Calculated properties

r²SCAN with semicore states gives a Zn atom (bonded to 3 O at 1.84 to 1.95 Å) in reduced-density amorphous InGaZnO4 (ρ = 5.24 g cm⁻³) (melt-quench model no. 5, without defects) (remark: such values missed their lab check; a learned potential made the glass) a QCC C_Q for Zn-67 of 53.6 MHz.